First-principles data

Formula & Symmetry & Theory & Formation energy [eV per atom] \\
\hline
MnGeO3 & C2/c & DFT-HSE06 & -1.8 \\
AlGa$_2$N$_3$ & Imm2 & r2SCAN+rVV10 & -1.0 \\